DFT (r2SCAN) predicts that the Lu–Sr complex (Lu_Hf–Sr_Hf) in m-hafnia has a metastable (-2/-3) defect level above the top of the valence band of 0.81 eV.

hybrid DFT (HSE06) gives the N–Li complex (N_O–Liᵢ) in quartz (silicon dioxide) [#154] (remark: the host may rearrange around N_O–Li_i(-2); some electrons of N_O–Li_i(-2) may be the host's own) a metastable (-1/-2) defect level above the top of the valence band of 7.03 eV and a metastable (-1/-2) defect level below the bottom of the conduction band of 0.75 eV.

DFT (r2SCAN) predicts that the S–Ga complex (S_O–Gaᵢ) in β-gallium(III) oxide has a metastable (+2/+1) defect level above the top of the valence band of 2.50 eV.